DFT results

crystal, symmetry, case, functional, remark, result, experimental value
L12 Pt3Ag, Pm-3m, +1% uniaxial strain along [110], hybrid DFT (HSE06), -, average vF 6.758 10⁵ m/s, -
Ta3B2, P4/mbm, -, DFT (PBEsol), -, C33 493.6 GPa; C44 215.9 GPa; polycrystalline Poisson's ratio ν (Hill average) 0.210; polycrystalline longitudinal sound velocity 5.982 km/s; isotropic aggregate VS 3.626 km/s; Debye temperature from elastic constants 515.6 K, -
C8H9NO, P-1, -, r2SCAN+rVV10, doubtful: it includes the strain energy of another functional's geometry, heat of formation -0.20 eV/atom, -
NbOI3, C2, -, r2SCAN+D3(BJ), -, atomic volume 31.6 Å³/atom, -
ordered YGa0.5Al0.5N2, C2/m, +1% axial strain in the [010] direction, PET-OMAD-S (machine-learned potential), -, atomic volume 11.5 Å³/atom, -
wurtzite HgTe, -, -, DFT (r2SCAN), -, density ρ 7.647 g/cc; nearest-neighbor distance averaged over all atoms 2.848 Å; a-axis lattice constant 4.645 Å; lattice parameter c 7.629 Å; smallest separation between any mercury atom and another atom 2.848 Å, "HgTe (coloradoite, F-43m): density 8.0855 g/cm³ (X-ray)"
Cr2N, P42/mnm, -, DFT-LDA, doubtful: it includes the strain energy of another functional's geometry, heat of formation -0.62 eV/atom, Cr2N (P-31m): formation enthalpy -131.8 kJ/mol (298.15 K)
Cs2NaLaBr2Cl4, P4/mmm, P4/mmm order with 33% unlike pairs, DFT (PBEsol), -, density ρ 3.370 g/cc; nearest-neighbor distance averaged over all atoms 2.916 Å, -